ωB97X-D3(BJ) run on transition state for the gas-phase protolysis reaction RuCl₄ + H₂O₂ → Ru(OOH)Cl₃ + HCl, singlet PES (remark: spin-contaminated) finished: length of the developing hydrogen–chlorine bond = 1.51 angstrom, MBO of the forming H–Cl bond = 0.57
ωB97X-D3(BJ) run on pre-reaction complex of the gas-phase silylation CoCl₂ + SiH₂Cl₂ → Co(SiHCl₂)Cl + HCl, S = 3/2 finished: H-Cl bond distance (bond that forms during the reaction) = 3.02 angstrom, bond order (Mayer) of the H–Cl bond formed on going from reactants to products = 0.00
ωB97X-D3(BJ) run on reactant complex of the gas-phase silylation Co(tmeda)Cl2 + SiHCl3 → Co(SiCl3)(tmeda)Cl + HCl, quartet; tmeda: tetramethylethylenediamine finished: H-Cl bond distance (bond that forms during the reaction) = 2.96 angstrom, bond order (Mayer) of the H–Cl bond formed on going from reactants to products = 0.00
ωB97X-D3(BJ) run on transition state of the gas-phase protolysis MoCp2Cl2 + HI → MoCp2ClI + HCl, singlet PES (remark: spin-contaminated) finished: length of the developing hydrogen–chlorine bond = 1.33 angstrom, MBO of the forming H–Cl bond = 0.83